First-principles data

We ran MACE-MPA-0 (machine-learned potential) on TeMoO6 (No. 99) and found that its shear modulus (Hill average) is 89.56 GPa, its Young's modulus (Hill average) is 223.8 GPa, its elastic constant C11 is 296.8 GPa, its elastic constant C12 is 175.0 GPa, its elastic constant C13 is 42.88 GPa and its elastic constant C33 is 260.2 GPa.

We ran LAK on a 2D form of WSeS and found that its hole mass (harmonic mean over directions) is 0.422 m_e.